First-principles data

When an added Cd atom in WSi2 (space group I4/mmm) (having taken the site of one Si, which it pushed off) is calculated with DFT-r2SCAN, the Cd magnetic moment is 0 μ_B, the Ω_rel is 26.7 Å^3, the shortest cadmium-silicon distance is 2.51 Å and the shortest cadmium-tungsten distance is 2.70 Å. When Cd interstitial migration in tetragonal molybdenum silicide MoSi₂ (space group I4/mmm) is calculated with DFT-r2SCAN, the magnetic moment of Cd in the lowest-energy state is 0 μ_B, the ΔV_rel (ground state) is 27.1 Å^3, the shortest Cd-Si distance in the lowest-energy state is 2.52 Å and the shortest Cd-Mo distance in the lowest-energy state is 2.69 Å. When vacancy-mediated migration of Cd in trigonal tantalum carbide Ta₂C (space group P3̄m1) (substitutional on the Ta site, paired with V_Ta) is calculated with DFT-r2SCAN, the m_Cd at the TS is 0 μ_B, the saddle-point relaxation volume is 0.5 Å^3, the shortest Cd-C interatomic distance at the saddle point is 2.41 Å and the shortest Cd-Ta interatomic distance at the saddle point is 2.83 Å.